First-principles data

Calculations on the band of the rock of CH3 bonded to Al (the higher in wavenumber of 2 such; 3 modes per cell) at the reacting site after the step O-SiMe3* + [AlMe2(OiPr)]2 → O-Al2Me3(OiPr)2* + SiMe4 (earlier: SiMe3(NMe2) binds at O-H and loses NMe2 as HNMe2) on OH-terminated α-cristobalite SiO2(101) with 4.9 single Si-OH groups per nm² (1.6 nm² supercell) with r2SCAN+rVV10 (remark: the product may have lower forms; less sure, as it couples to atoms that were held) yield a share of the named motion in the band of 48 %.
With r2SCAN+rVV10, we obtain for the band of the umbrella of CH3 bonded to C (mixed with the C-C stretch of CH2 bonded to C and Ru; scissor of CH2 bonded to C and Ru; the lower in wavenumber of 2 such; one mode per cell) at the reacting site after the step Ru(dmbd)(CO)3 → Ru(dmbd)(CO)2* + CO* (dmbd = 2,3-dimethylbutadiene) on pristine Mo(110) slab (1.1 nm² supercell) (remark: the product may have lower forms) a share of the named motion in the band of 28 %.
With r2SCAN+rVV10, we obtain for the band of the symmetric Si-C stretch of CH3 bonded to Si (mixed with the Al-N stretch of N bonded to three Al and Si; skeletal bend at Al bonded to four N; the higher in wavenumber of 2 such; one mode per cell) at the reacting site after the step SiMe3(NMe2) → SiMe3* + NMe2* on bare AlN(10-10) (0.9 nm² cell) (remark: the product may have lower forms; less sure, as it couples to atoms that were held) a share of the named motion in the band of 22 %.
With r2SCAN+rVV10, we obtain for the band of the bend of SiH bonded to B, C and two Si (the lower in wavenumber of 2 such; one mode per cell) at the reacting site after the step BH3(g) → BH2* + H* (at the two atoms of one dimer (bare Si and bare C)) on clean, 2×1-reconstructed (001) face of silicon (2.4 nm² supercell) (remark: the product may have lower forms) a share of the named motion in the band of 63 %.